DFT results

Compound, Symmetry, System, Functional, Longest distance from Sn to its first shell of neighbours [Å], Mean transverse strain [%]
Cu4ZnHgSn2Se6Te2, Cm, -3% uniaxial strain along [010], DFT (r2SCAN), 2.793, 0.933